DFT results

When Br6 Li1 Rb2 Rh1 [P-3m1] (uniaxial [11-20] strain of +1%) is calculated with PBEsol, the lowest optical phonon at the zone centre (negative if imaginary) is 23.79 cm⁻¹, the mean electronic relative permittivity is 3.760 and the long-wavelength refractive index (mean over directions) is 1.939.

When Ca1 O1 S3 Sb2 [Cm] is calculated with r²SCAN, the lowest optical phonon at the zone centre (negative if imaginary) is -93.47 cm⁻¹, the mean electronic relative permittivity is 6.065 and the long-wavelength refractive index (mean over directions) is 2.463.

When CuTlTe2 [I-42d] (-1.5% biaxial strain in the (001) plane) is calculated with PBEsol, the lowest optical phonon at the zone centre (negative if imaginary) is 36.00 cm⁻¹.

When B2 Ba1 Rh3 [P6/mmm] (ε<sub>biax</sub> = -2% in the (0001) plane) is calculated with HSE06, the lowest optical phonon at the zone centre (negative if imaginary) is 92.54 cm⁻¹.

When ordered Ag<sub>2</sub>AuTa<sub>0.5</sub>Nb<sub>0.5</sub>S<sub>4</sub> [P-4m2] (ε<sub>biax</sub> = -2% in the (001) plane) is calculated with PBEsol, the lowest optical phonon at the zone centre (negative if imaginary) is 10.90 cm⁻¹.

When ZrNi2Si2 [I4/mmm] (+2.4% biaxial strain in the (001) plane, other dimensions held) is calculated with r²SCAN, the lowest optical phonon at the zone centre (negative if imaginary) is 147.0 cm⁻¹.

When Al1 Pt7 [Fm-3m] is calculated with GFN1-xTB (tight binding), the lowest optical phonon at the zone centre (negative if imaginary) is 76.84 cm⁻¹.

When P1 S2 Se1 Te1 Tl1 [P1] is calculated with PBEsol, the lowest optical phonon at the zone centre (negative if imaginary) is 51.20 cm⁻¹.

We ran CHGNet 0.3.0 (machine-learned potential) on MgZr2Rh [P4mm] (at 6 GPa) and found that its lowest optical phonon at the zone centre (negative if imaginary) is 83.79 cm⁻¹.

When Al1 Mo1 Ni1 Ru1 [F-43m] (with the lattice vectors of TiRuNiAl) is calculated with HSE06 (remark: doubtful), the lowest optical phonon at the zone centre (negative if imaginary) is 153.1 cm⁻¹.

We ran HSE06 on Hf2SnSb3 [P-4m2] and found that its lowest optical phonon at the zone centre (negative if imaginary) is 57.40 cm⁻¹.

We ran PBEsol on ordered SrRu<sub>2</sub>GeAs<sub>0.5</sub>P<sub>0.5</sub> [Amm2] and found that its lowest optical phonon at the zone centre (negative if imaginary) is 108.7 cm⁻¹.

We ran r²SCAN on C2 Cr1 Mo1 Ta1 V1 [P4mm] (uniaxial [110] strain of +1%) and found that its lowest optical phonon at the zone centre (negative if imaginary) is 143.1 cm⁻¹.

We ran BEEF-vdW on Ni2 Sb1 Zn1 [Fm-3m] and found that its lowest optical phonon at the zone centre (negative if imaginary) is 113.2 cm⁻¹.

We ran PBEsol on Ag2 Al1 Ba2 [Immm] (with the lattice vectors of Sr<sub>2</sub>Ag<sub>2</sub>Al) and found that its lowest optical phonon at the zone centre (negative if imaginary) is 67.05 cm⁻¹.

We ran PET-OMAD-S (machine-learned potential) on chalcopyrite LiInS<sub>2</sub> [I-42d] and found that its lowest optical phonon at the zone centre (negative if imaginary) is 82.32 cm⁻¹.

When YGaP2 [P-4m2] is calculated with PET-MAD-S 1.6 (machine-learned potential), the lowest optical phonon at the zone centre (negative if imaginary) is 71.35 cm⁻¹.

We ran PET-MAD-S 1.6 (machine-learned potential) on TaV5W2 [I4/mmm] and found that its lowest optical phonon at the zone centre (negative if imaginary) is 123.5 cm⁻¹.

We ran r2SCAN+D3(BJ) on CaMgBiBr [R-3m] (on the lattice of CaMgBiI) and found that its lowest optical phonon at the zone centre (negative if imaginary) is 34.87 cm⁻¹.

We ran r²SCAN on Hg1 S4 Se2 Zn5 [P3m1] and found that its lowest optical phonon at the zone centre (negative if imaginary) is 24.12 cm⁻¹, its mean lattice thermal conductivity at 300 K is 2.873 W/(m K), its lattice thermal conductivity across the c axis at 300 K is 3.821 W/(m K) and its mean lattice thermal conductivity at 300 K with a single isotope of each element is 2.976 W/(m K).

We ran sX-LDA on wurtzite CdTe [P6<sub>3</sub>mc] (uniaxial [0001] strain of +0.5%) and found that its lowest optical phonon at the zone centre (negative if imaginary) is 30.22 cm⁻¹.

We ran HSE06 on Pt3Ni2Au [P4/mmm] (at 10 GPa) (remark: doubtful) and found that its lowest optical phonon at the zone centre (negative if imaginary) is -302.3 cm⁻¹.

When ordered In<sub>0.25</sub>Ga<sub>0.75</sub>As<sub>0.25</sub>Sb<sub>0.75</sub> [Cm] is calculated with MACE-MPA-0 (machine-learned potential), the lowest optical phonon at the zone centre (negative if imaginary) is 32.00 cm⁻¹.

When Al4 Pt2 Ru1 [R-3m] (uniaxial [0001] strain of -2%) is calculated with r²SCAN, the lowest optical phonon at the zone centre (negative if imaginary) is 95.08 cm⁻¹.

We ran r²SCAN on Ba2SrAl2As4 [C2/m] and found that its lowest optical phonon at the zone centre (negative if imaginary) is 52.92 cm⁻¹, its mean lattice thermal conductivity at 300 K is 2.403 W/(m K) and its mean lattice thermal conductivity at 300 K with a single isotope of each element is 2.409 W/(m K).

We ran PBEsol on In1 La1 Si2 [P-3m1] ((11-20) plane strained biaxially by -4.5%, remaining dimensions unchanged) and found that its lowest optical phonon at the zone centre (negative if imaginary) is 68.26 cm⁻¹.

When Cs1 F6 Rb1 W1 [P3m1] is calculated with PET-MAD-S 1.6 (machine-learned potential), the lowest optical phonon at the zone centre (negative if imaginary) is 51.11 cm⁻¹.

When O8 Pt4 Sr1 [R-3m] (with the lattice vectors of SrNi<sub>4</sub>O<sub>8</sub>) is calculated with PBEsol, the lowest optical phonon at the zone centre (negative if imaginary) is -265.2 cm⁻¹.

We ran HSE06 on MgRh2NiC [P4/mmm] (-2.4% biaxial strain in the (110) plane) and found that its lowest optical phonon at the zone centre (negative if imaginary) is 94.61 cm⁻¹.

When ordered In<sub>0.25</sub>Al<sub>0.75</sub>As<sub>0.25</sub>Sb<sub>0.75</sub> [R3m] is calculated with PET-OMAD-S (machine-learned potential), the lowest optical phonon at the zone centre (negative if imaginary) is 31.60 cm⁻¹, the mean lattice thermal conductivity at 300 K is 8.991 W/(m K), the lattice thermal conductivity across the c axis at 300 K is 11.14 W/(m K), the lattice thermal conductivity along the c axis at 300 K is 4.698 W/(m K) and the mean lattice thermal conductivity at 300 K with a single isotope of each element is 9.062 W/(m K).

When ordered AlP<sub>0.5</sub>Sb<sub>0.5</sub> [R3m] (uniaxial [0001] strain of +2.25%) is calculated with r²SCAN, the lowest optical phonon at the zone centre (negative if imaginary) is 49.08 cm⁻¹.

When Ag1 Ba1 Ga1 Pd1 [R3m] is calculated with r²SCAN, the lowest optical phonon at the zone centre (negative if imaginary) is 55.14 cm⁻¹.